Calculated properties

r2SCAN+U run on monoclinic FeGa2(PO4)3 (C2, monoclinic) finished: volume = 13.1 Å³ per atom
r2SCAN meta-GGA run on monoclinic Cs4MgCdPb2 (C2/m, monoclinic) finished: volume = 48.4 Å³ per atom
r2SCAN+rVV10 run on Cs2AgAmCl6 (Fm-3m) finished: volume = 31.0 Å³ per atom
r2SCAN meta-GGA run on orthorhombic Sc3Ni4Sn2Si2 (Immm, orthorhombic) finished: volume = 15.9 Å³ per atom